We ran r2SCAN+rVV10 on rescaled PBEsol geometries on the open step along [11-2] on the (111) surface of Co (Fm-3m) (unreconstructed, one layer high, from the vicinal (132) surface with terraces 4.9 Å wide) (remark: such dipoles came out smaller than the few measured ones) and found that its step dipole moment per repeat unit (positive when it reduces the work function) is 0.371 D.

When the B step (close-packed, with a triangular microfacet) on the (111) surface of Pt (Fm-3m) (unreconstructed, one layer high, from the vicinal (553) surface with terraces 10.4 Å wide) is calculated with LDA on rescaled PBEsol geometries (remark: such dipoles came out smaller than the few measured ones), the step dipole moment per repeat unit (positive when it reduces the work function) is 0.161 D.

We ran LDA on rescaled PBEsol geometries on the step edge parallel to [011̄] (vicinal tilt toward (111)) between (211) terraces of W (tungsten) (Im3̄m, #229) (no reconstruction, monolayer-high, from the (433) vicinal surface with 6.4 Å wide terraces) (remark: such dipoles came out smaller than the few measured ones) and found that its step dipole moment per repeat unit (positive when it reduces the work function) is 0.170 D.

When the open step along [11-2] on the (111) surface of CoSi2 (fluorite structure, unreconstructed, terrace ending in a whole Si-Co-Si layer, one layer high, from the vicinal (597) surface with terraces 13.2 Å wide, second lowest-energy edge termination in PBEsol at midway chemical potentials, whose least coordinated atom is Si with 5 neighbours, stoichiometric) is calculated with LDA on rescaled PBEsol geometries (remark: such dipoles came out smaller than the few measured ones), the step dipole moment per repeat unit (positive when it reduces the work function) is 0.362 D.